[HSE06-D3(BJ)//r²SCAN+rVV10 with a ωB97M-V cluster correction] amorphous SiO₂ with a surface Si-CH₃ density of 4.1 nm⁻², etch step (*O)3Si(CH3) + HF(g) → (*O)3SiF + CH4(g) (HF replacing CH3), Si center with bond distances of 1.61, 1.64 and 1.66 Å to O and 1.84 Å to C before reaction, 1.84 Å bond cleaved, 1.45 nm² simulation cell (remark: r2SCAN+rVV10 missed its lab check on barriers; may include the release of crowding strain; one patch of a glass that a learned potential made; one site of one small amorphous model): ΔE‡ relative to the adsorbed reactants = 2.14 eV, saddle-point energy relative to the separated-reactant asymptote = 1.75 eV, transition-state energy relative to the adsorbed products = 3.48 eV
[RPBE//r²SCAN+rVV10] Si(100)-(2×1), with one H on each dimer atom, etch step (*Si)2Si(OH)2 + H2O(g) → (*Si)Si(OH)3 + *SiH (H2O breaking the Si-Si back bond; once the site has reacted with 1 H2O), 1.18 nm² cell (remark: r2SCAN+rVV10 missed its lab check on barriers): intrinsic barrier from the adsorbed state = 1.51 eV, saddle-point energy relative to the separated reactants = 1.32 eV, transition-state energy relative to the final state, E_TS − E_FS = 1.62 eV